r2SCAN+rVV10 shifted to the HSE06 gap run on PbSeCl (C2/m) finished: RI at 589 nm (close to the ab-plane normal) = 2.73, refractive index along the b axis at 589 nm = 3.03, refractive index at 589 nm for light polarized at 8° to a = 3.14
r2SCAN+rVV10 shifted to the HSE06 gap run on SrIn2Cl4 (C2/m, #12) finished: index of refraction at 589 nm for light polarized 11° from the c-axis = 1.97, refractive index along the b axis at 589 nm = 2.00, refractive index at 589 nm for light polarized at 16° to a = 2.11